Computed values

Within rev-vdW-DF2, the elementary step HCOOH* → COOH* + H* on CH2CHCH2-covered Rh(211) with 2.8 preadsorbed CH2CHCH2 per nm² (1.07 nm² of surface per periodic cell) (remark: the layer rearranges into a higher form than its reference, and a lower one may exist) is found to have a breaking C-H bond distance at the TS of 1.43 Å, an abs(ν_imag) at the TS, rigid slab of 440 cm⁻¹, a transition-state net Bader charge of the adsorbate of -0.35 e and a zero-point energy correction to the forward activation energy of -0.10 eV.
the reaction dmap* → CH3N(CH3)CH2C(CH3)O* + H* on Al/Ni-terminated NiAl(110) precovered with 2.4 dmap per nm² (1.64 nm² cell, dmap: 1-dimethylamino-2-propoxide) was studied in rev-vdW-DF2 (remark: the layer has a lower arrangement that the search missed; the layer rearranges into a higher form than its reference, and a lower one may exist), where its breaking C-H bond distance at the TS equals 1.65 Å, its abs(ν_imag) at the TS, rigid slab equals 806 cm⁻¹, its transition-state net Bader charge of the adsorbate equals -1.15 e and its zero-point energy correction to the forward activation energy equals -0.13 eV.
the CH3OH* → CH2OH* + H* step on Al-terminated D0₂₃-ZrAl3(110) was studied in rev-vdW-DF2, where its breaking C-H bond distance at the TS equals 1.51 Å, its abs(ν_imag) at the TS, rigid slab equals 1291 cm⁻¹, its transition-state net Bader charge of the adsorbate equals -0.81 e and its zero-point energy correction to the forward activation energy equals -0.18 eV.
the reaction Mo(C6H6)2* → Mo(cyclo[CCHCHCHCHCH])(C6H6)* + H* on Si-terminated tetragonal MoSi2(112) precovered with 3.6 N(CH3)2 per nm² (1.65 nm² of surface per periodic cell) was studied in rev-vdW-DF2 (remark: the surface itself rearranges), where its breaking C-H bond distance at the TS equals 1.30 Å, its abs(ν_imag) at the TS, rigid slab equals 582 cm⁻¹, its transition-state net Bader charge of the adsorbate equals -0.48 e and its zero-point energy correction to the forward activation energy equals -0.18 eV.